Calculated properties

crystal & space group & case & theory & remark & surface energy per unit area [J m⁻²] \\
\hline
LiSrYS3 & Pnma & (301) surface & DFT-r2SCAN & - & 0.68 \\
(041) Hg$_{2}$AuEu surface & Cmcm & - & DFT-r2SCAN & - & 0.57 \\
(11$\bar{2}$2) Pb$_{2}$Na$_{2}$S$_{3}$ surface & P$\bar{3}$m1 & - & r²SCAN+rVV10 & - & 0.32 \\
Pt4Zn3Al & I4/mmm & (001) surface & DFT-r2SCAN & - & 1.61 \\
La2CuS4 & P21/c & (110) surface & DFT-r2SCAN & may be polar & 0.66 \\
(20$\bar{1}$) Sc$_{8}$C$_{5}$ surface & C2/m & - & r²SCAN+rVV10 & - & 1.38 \\
(111) InRh$_{2}$NiB surface & P4/mmm & no spin & DFT-r2SCAN & - & 2.00 \\
(103) Ir$_{2}$NbTi surface & P4/mmm & - & DFT-r2SCAN & - & 2.53 \\
(211) OsFe$_{7}$ surface & Im$\bar{3}$m & - & DFT-r2SCAN & - & 2.69 \\
(112) GaAuSr surface & Imm2 & - & r²SCAN+rVV10 & - & 0.99 \\
LaMo6Se8 & R-3 & (21-31) surface & DFT-r2SCAN & - & 0.59 \\
Ca2AgSn2 & C2/m & (001) surface & DFT-r2SCAN & - & 0.70 \\
Zn16Ti7SnO32 & C2/m & (110) surface & DFT-r2SCAN & - & 1.31 \\
Ta11V4 & P42/mnm & (210) surface & DFT-r2SCAN & - & 2.90 \\
(20-1)-oriented Ga3CuNd3 surface & No. 12 & - & DFT-r2SCAN & - & 0.78 \\
(001) RhSc$_{16}$Ca$_{7}$Se$_{32}$ surface & P$\bar{1}$ & - & DFT-r2SCAN & may be polar & 0.56 \\